HSE06 hybrid DFT predicts that a (11-20) slab of hexagonal Ru-Ni compound Ru<sub>5</sub>Ni<sub>3</sub> (P-6m2) (4.0 Å slab) has a density of states within about 0.2 eV of the Fermi energy of 0.723 states/eV per atom.
rev-vdW-DF2 predicts that MnP-type PdSn has a density of states within about 0.2 eV of the Fermi energy of 0.248 states/eV per atom.